{"formula": "Cd3HgS2Se2", "sg": "R3m", "case": "(11-20) surface, 10.5 Å film", "xc": "r²SCAN+D4", "ionization potential [eV]": 5.9}
{"formula": "InGaP2 (indium gallium phosphide)", "sg": "R-3m, rhombohedral", "case": "(11-20) face, 9.9 Å thick layer", "xc": "HSE", "ionization potential [eV]": 5.1}